Calculations on the etch step *IrO + *O → IrO2(g) (the Ir is an adatom, and takes O from the terrace) on Ir(111) with 3.9 O per nm² on its terrace (1.02 nm² cell) with RPBE//r2SCAN+rVV10 (remark: not checked against measurements; a higher saddle may lie on the way) yield an activation barrier of 0.73 eV and a reverse barrier (from the adsorbed products) of 0.47 eV.
Calculations on the etch step (*Si)2(*SiCl)SiCl → the surface without it + SiCl2(g) (SiCl2 leaving, with its neighbour's Cl; once the site has reacted with 1 Cl2) on adsorbate-free Si(100)-p(2×2), buckled dimers (periodic surface cell, 1.18 nm² in area) with RPBE//r2SCAN+rVV10 (remark: r2SCAN+rVV10 missed its lab check on barriers; for the first to leave a perfect terrace; it's only for a move to another site; the saddle may be that of another motion) yield an activation barrier of 3.03 eV, a reverse barrier (from the adsorbed products) of 0.72 eV and an overall barrier (largest rise from any state to a later one, desorption included) of 4.18 eV.
Calculations on the etch step (*O)SiF3 + HF(g) + H2O(g) → *OH + H2O(g) + SiF4(g) (HF breaking the last Si-O back bond, with H2O as the proton's relay; once the site has reacted with 2 HF) on amorphous SiO2 with an OH coverage of 4.1 nm⁻² (initial bond lengths at one Si site: Si–F 1.56, 1.57, 1.57 Å, Si–O 1.60 Å, cell area 1.45 nm²) with ωB97M-V//r2SCAN+rVV10 (remark: r2SCAN+rVV10 missed its lab check on barriers; a higher saddle may lie on the way; a lower path may exist; one patch of a glass that a learned potential made; one site of one small amorphous model; the saddle covers only a later part of the step; the saddle covers only part of the step; the surface is metastable, as it has a lower form) yield an activation barrier (from the adsorbed state) of 0.79 eV, a transition-state energy (relative to the separated reactants) of -0.32 eV, a reverse barrier (from the adsorbed products) of 0.49 eV and an overall barrier (largest rise from any state to a later one, desorption included) of 0.95 eV.
With HSE06-D3(BJ)//r2SCAN+rVV10, we obtain for the reaction Hacac → acac* + H* (by O-H scission, opening one of the surface's Si-N bonds; Hacac = acetylacetone (enol)) on amorphous Si3N4 with 4.3×10¹⁴ cm⁻² NH2 and 4.3×10¹⁴ cm⁻² NH (1.16 nm² of surface per supercell) (remark: r2SCAN+rVV10 missed its lab check on barriers; its edge-sharing tetrahedra may be unusually reactive; one patch of a glass that a learned potential made; the slab has a lower form) an activation barrier (from the adsorbed state) of 0.44 eV and a transition-state energy (relative to the separated reactants) of -0.32 eV.
Calculations on the reaction Mg(C5H5)2(g) + H* → MgC5H5* + C5H6(g) (exchange with a surface group; the molecule's C atom bonds to the surface group's H atom, and the rest of the molecule stays on the surface) at a surface Al atom on H-covered AlN(0001) (H on three top atoms in four, 1.00 nm² cell) with RPBE//r2SCAN+rVV10 (remark: not checked against measurements) yield an activation barrier (from an intermediate) of 1.93 eV and a transition-state energy (relative to the separated reactants) of 1.58 eV.
Calculations on the reaction Si-N + H2O → Si-OH + H-N of one molecule with one Si-N bond in amorphous Si4O5N2 (mean over 3 typical bonds) with r2SCAN on r2SCAN+rVV10 geometries (remark: barely checked against measurements; a learned potential made the glass; probably about 0.2 eV too low, to judge by coupled cluster on molecules; at some sites the attacked bond doesn't fully break; at some sites a higher saddle may lie on the way; at some sites it includes the molecule's move from another atom, where it may react more easily) yield an activation barrier (from the molecule's lowest state beside the bond) of 1.92 eV.
Calculations on the reaction F* + H* → HF(g) (recombinative desorption) at two bonded surface atoms (Si-F and Ge-H) on otherwise H-terminated Si(110) (simulation box cross-sectional area: 1.25 nm2) with r2SCAN+rVV10 (remark: this method missed its lab check on barriers) yield an activation barrier of 2.79 eV, a reverse barrier (from the adsorbed products) of 0.16 eV and an overall barrier (largest rise from any state to a later one, desorption included) of 2.89 eV.
Calculations on the reaction SiH3* → SiH2* + H* (decomposition of an adsorbed fragment; the group's H moves to a surface C atom that is two bonds from its site) at two neighbouring atoms of a step's edge (C-SiH3 and bare C) on otherwise H-covered 4H-SiC(0001) with bilayer steps (2.62 nm² cell) with ωB97M-V//r2SCAN+rVV10 (remark: r2SCAN+rVV10 missed its lab check on barriers) yield an activation barrier of 0.84 eV and a reverse barrier of 1.59 eV.
Calculations on the etch step *OH + *OH → *O + H2O(g) (H2O forming from OH and a neighbouring OH; once the site has reacted with 2 HCl) on clean amorphous HfO2 surface (periodic surface cell, 1.19 nm² in area) with RPBE//r2SCAN+rVV10 (remark: not checked against measurements; one patch of a glass that a learned potential made; the initial surface may have a lower form) yield an activation barrier of 1.22 eV and a reverse barrier (from the adsorbed products) of 0.38 eV.
With r2SCAN+rVV10, we obtain for the reaction Ru(tmm)(CO)3 → Ru(CO)3* + tmm* (Ru(tmm)(CO)3 = tricarbonyl(trimethylenemethane)ruthenium) on clean W(110) surface (1.13 nm² of surface per supercell) (remark: this method missed its lab check on barriers; a higher saddle may lie on the way; the adsorbed molecule has a nearly broken bond) an activation barrier (from the adsorbed state) of 1.10 eV.
With RPBE//r2SCAN+rVV10, we obtain for the reaction Pt(MeCp)Me3 → Pt(MeCp)Me2* + Me* (dissociative adsorption) on Ru(0001) clean surface (slab model with a 1.01 nm² lateral cell) (remark: r2SCAN+rVV10 missed its lab check on barriers; a barrierless path may exist; a lower path may exist; the path was followed in a higher electronic state) an activation barrier (from the adsorbed state) of 0.48 eV, a transition-state energy (relative to the separated reactants) of 1.05 eV, a reverse barrier of 0.37 eV and an overall barrier (largest rise from any state to a later one) of 1.05 eV.
Calculations on the etch step (*Ge)2GeF2 + HF(g) → (*Ge)GeF3 + *GeH (HF breaking the Ge-Ge back bond; once the site has reacted with 1 F2) on Ge(100)-(2×1), with one F on each dimer atom (1.28 nm² cell) with RPBE//r2SCAN+rVV10 (remark: r2SCAN+rVV10 missed its lab check on barriers) yield an activation barrier (from the adsorbed state) of 1.33 eV, a transition-state energy (relative to the separated reactants) of 1.25 eV and a reverse barrier of 0.83 eV.
Calculations on the reaction GaMe3 → GaMe2* + Me* (GaMe3 = trimethylgallium) on amorphous Al2O3 with 7.2 OH/nm² (1.11 nm² of surface per supercell) with ωB97M-V//r2SCAN+rVV10 (remark: r2SCAN+rVV10 missed its lab check on barriers; includes a surface proton's move; one patch of a glass that a learned potential made; other bonds change too; the slab has a lower form) yield an activation barrier (from the adsorbed state) of 1.70 eV.
With ωB97M-V//r2SCAN+rVV10, we obtain for the reaction Zn(CH3)2(g) + H* → ZnCH3* + CH4(g) (exchange with a surface group; the molecule's C atom bonds to the surface group's H atom, and the rest of the molecule stays on the surface) at a surface P atom on H-covered In0.5Ga0.5P(001)-2×2 (each dimer carrying one hydrogen atom, supercell area 1.28 nm²) (remark: not checked against measurements; one random arrangement of the alloy) an activation barrier (from the adsorbed state) of 1.26 eV, a transition-state energy (relative to the separated reactants) of 0.66 eV, a reverse barrier (from the adsorbed products) of 1.86 eV and an overall barrier (largest rise from any state to a later one, desorption included) of 1.26 eV.
Calculations on the reaction N2H4 → NH2* + NH2* (dissociative adsorption) on bare Mo(110) (1.12 nm² cell) with RPBE//r2SCAN+rVV10 (remark: r2SCAN+rVV10 missed its lab check on barriers) yield an activation barrier (from the adsorbed state) of 0.28 eV, a transition-state energy (relative to the separated reactants) of -0.64 eV and a reverse barrier of 2.79 eV.
Calculations on the reaction Hthd → C11H19O2* + H* (by C-H scission; Hthd = 2,2,6,6-tetramethyl-3,5-heptanedione (enol)) on bare Cu(111) (1.48 nm² cell) with rev-vdW-DF2//r2SCAN+rVV10 (remark: r2SCAN+rVV10 missed its lab check on barriers) yield an activation barrier (from the adsorbed state) of 1.46 eV and a transition-state energy (relative to the separated reactants) of 0.77 eV.
Calculations on the reaction H(g) + H* → H2(g) (abstraction by a radical) at a surface C atom on H-covered diamond(111) (slab model with a 0.88 nm² lateral cell) with RPBE//r2SCAN+rVV10 (remark: r2SCAN+rVV10 missed its lab check on barriers) yield an activation barrier (from the adsorbed state) of 0.03 eV, a transition-state energy (relative to the separated reactants) of 0.09 eV, a reverse barrier (from the adsorbed products) of 0.42 eV and an overall barrier (largest rise from any state to a later one, desorption included) of 0.09 eV.
Calculations on the reaction MoO2Cl2 → MoO2Cl* + Cl* on bare (100) face of TiC (1.21 nm² of surface per supercell) with RPBE//r2SCAN+rVV10 (remark: r2SCAN+rVV10 missed its lab check on barriers; the saddle may be that of another motion) yield an activation barrier (from the adsorbed state) of 0.79 eV and a transition-state energy (relative to the separated reactants) of -0.65 eV.
With PBE0-D3(BJ) on r2SCAN+rVV10 geometries, we obtain for the reaction Si-O + NH3 → Si-NH2 + H-O of one molecule with one Si-O bond in amorphous Si36F8O68 representing fluorosilicate glass (SiOF) with 7 at.% F (cleavage of one 1.61 Å bond selected for a low-lying TS, attacked Si coordinated to 1 F and 3 O, departing O to 2 Si, bond angle 135° at that O) (remark: barely checked against measurements; the glass is a bond-switching model; other bonds change too; probably about 0.2 eV too low, to judge by coupled cluster on molecules; includes the molecule's move from another atom, where it may react more easily) an activation barrier (from the molecule's lowest state beside the bond) of 1.13 eV.
Calculations on the reaction HfCp2Cl2 → Hf(C5H5)2Cl* + Cl* (HfCp2Cl2 = dichlorobis(cyclopentadienyl)hafnium) on amorphous TiO2 with 4.1 OH per nm² (1.46 nm² cell) with optB88-vdW//r2SCAN+rVV10 (remark: r2SCAN+rVV10 missed its lab check on barriers; one patch of a glass that a learned potential made) yield an activation barrier (from the adsorbed state) of 0.11 eV and a transition-state energy (relative to the separated reactants) of -1.38 eV.
Calculations on the reaction CH3* + H* → CH4(g) (recombinative desorption) at two top atoms that surface each other across a trough (Ga-CH3 and As-H) on otherwise unpassivated GaAs(110) surface (slab model with a 1.35 nm² lateral cell) with rev-vdW-DF2//r2SCAN+rVV10 (remark: r2SCAN+rVV10 missed its lab check on barriers) yield an activation barrier of 1.06 eV and a reverse barrier (from the adsorbed products) of 1.87 eV.
With r2SCAN+rVV10, we obtain for the reaction N-H* + Ru(tmm)(CO)3 → N-Ru(CO)3(tmm·H)* (Ru(tmm)(CO)3 = tricarbonyl(trimethylenemethane)ruthenium) on amorphous Si2N2O surface model with NH2, OH and NH groups at respective areal densities of 1.7, 3.4 and 3.4 nm⁻² (1.18 nm² of surface per supercell) (remark: this method missed its lab check on barriers; a lower path may exist; its edge-sharing tetrahedra may be unusually reactive; one patch of a glass that a learned potential made; the slab has a lower form) an activation barrier (from the adsorbed state) of 1.47 eV and a transition-state energy (relative to the separated reactants) of 0.73 eV.
With ωB97M-V//r2SCAN+rVV10, we obtain for the ligand transfer F* + SiCl3(CH3) → Cl* + SiFCl2(CH3), which hands Cl to a top Zn atom (originally bonded to 4 F and 1 O) on fluorinated wurtzite ZnO (10-10) surface with an F coverage of 11.9 nm⁻² (periodic surface cell, 1.34 nm² in area) (remark: r2SCAN+rVV10 missed its lab check on barriers; the surface is metastable, as it has a lower form) an activation barrier (from the adsorbed state) of 0.58 eV, a transition-state energy (relative to the separated reactants) of -0.02 eV, a reverse barrier (from the adsorbed products) of 1.01 eV and an overall barrier (largest rise from any state to a later one, desorption included) of 0.58 eV.